Simulation summary

crystal & space group & case & experiment & theory & result \\
\hline
Zr3HfO8 & Pmm2 & uniaxial strain ∥ [001]: +2.4% & - & DFT (PBEsol) & strain energy 5.123 meV per atom; uniaxial stress σ (positive in tension) 6.479 GPa \\
AlInO3 & P63/mmc & at 3 GPa & - & DFT (PBE) & mh* (harmonic average over directions) 1.479 m_e \\
NiMoP & P-62m & - & density 8.26 g/cm³ (ordered Fe2P (C22) type, measured density), a = 5.861, c = 3.704 Å (ordered Fe2P (C22) type, X-ray diffraction) & DFT (PBEsol) & ρ_calc 8.052 g/cm3; average nearest-neighbor distance ⟨dNN⟩ 2.418 Å; a-axis length 6.408 Å; length of lattice vector c 3.230 Å; mean bond length between the Ni site and its 11 nearest neighbours 2.648 Å \\
NbRu4CrN6 & P-3m1 & - & - & LAK & electronic DOS in a window of about ±0.4 eV centered on the Fermi energy 0.516 states/eV per atom; spin polarization around the Fermi energy 48.44 %; maximum spin magnetic moment on a single atom 2.787 Bohr magnetons \\
Al4GaSb5 & Imm2 & - & Al0.8Ga0.2Sb (alloy, F-43m): band gap 1.49 eV (300 K, cast ingot, p-type 8.6e17 to 2.8e18 cm-3, optical) & DFT (PBE) & calculated minimum direct band gap 1.258 eV \\
Ca2Br3Cl & Pm & uniaxial strain ∥ [001]: +2.4% & - & HSE06@PBE & calculated minimum direct band gap 5.965 eV \\
InScN2 & C2/m & (001)-plane biaxial strain: +1% & - & DFT (PBEsol) & a-axis length 16.89 Å; cell length b 3.263 Å; length of lattice vector c 5.561 Å; ρ_calc 6.465 g/cm3; average nearest-neighbor distance ⟨dNN⟩ 2.264 Å; min. In–1NN distance 2.274 Å \\
SnCu2Co & P4/mmm & - & - & DFT (PBE) & electronic DOS in a window of about ±0.2 eV centered on the Fermi energy 0.661 states/eV per atom; average vF 3.709 10⁵ m/s; spin polarization around the Fermi energy 9.07 %; maximum spin magnetic moment on a single atom 0.347 Bohr magnetons \\
tungsten disulfide (WS2) & - & 2D sheet & - & r2SCAN meta-GGA & calculated minimum direct band gap 1.937 eV \\
NbTaO5 & I4mm & - & - & CHGNet 0.3.0 (machine-learned potential) & atomic volume 19.4 Å³ per atom \\
Re2Hf & P63/mmc & - & - & SevenNet-l3i5 (machine-learned potential) & atomic volume 17.4 Å³ per atom \\
GeSi7C8 & R3m & - & - & SevenNet-l3i5 (machine-learned potential) & atomic volume 10.7 Å³ per atom \\
MoNbTaSi6 & P2221 & P2221 site ordering, fraction of unlike pairs = 100% & - & PET-OMat-S (machine-learned potential) & atomic volume 14.3 Å³ per atom \\
CdCo4Fe2Si & R-3m & - & - & PET-OMat-S (machine-learned potential) & bulk modulus K 179 GPa \\
LaNi2Si3 & P6/mmm & +0.8% biaxial strain in the (0001) plane & - & PET-OMAD-S (machine-learned potential) & atomic volume 14.8 Å³ per atom \\
GeSi4C5 & I-4m2 & - & - & PET-OMat-S (machine-learned potential) & bulk modulus K 199 GPa \\